Simulation summary

Formula  Symmetry  System  Method  Result
Al4 C5 Zr2  R3̄m, rhombohedral  substitutional Bi impurity at the Zr site, 1 in 6  DFT (r2SCAN)  near-Fermi-level density of states (DOS, window half-width ≈ 0.4 eV) 0.200 states/eV per atom
BSe  R3m  sheet, 2 layers  TASK  valence band maximum below the vacuum level 5.41 eV